Calculated properties

formula	symmetry	functional	calculated direct gap E_g,dir [eV]
Hg1 K1 Li1 Te2	I-4m2	PBEsol	0.524